Simulation summary

RPBE on r2SCAN geometries run on HfN (Fm-3m), Nb on Hf's site (remark: not checked against measurements) finished: solution energy of Nb relative to bulk Nb and bulk Hf = 1.14 eV
optB86b-vdW on r2SCAN geometries run on NbC (Fm3̄m, cubic), point defect Hf_Nb (remark: not checked against measurements) finished: solution energy of Hf relative to bulk Hf and bulk Nb = -0.87 eV
r²SCAN run on IrAl (Pm3̄m, cubic), point defect Sb_Al (remark: not checked against measurements; the ideal crystal is unstable in this method; may not be converged with the cell's size) finished: solution energy of Sb relative to bulk Sb and bulk Al = 4.97 eV
PBE0-D3(BJ) on r2SCAN+rVV10 geometries run on amorphous Ga2O3, one Ne atom, at one cell's lowest site, centred 2.41 Å from the nearest atom of the undisturbed glass, closest contact Ne to O 2.54 Å (remark: not checked against measurements; a learned potential made the glass) finished: insertion energy (from the gas phase, negative when bound) = 0.28 eV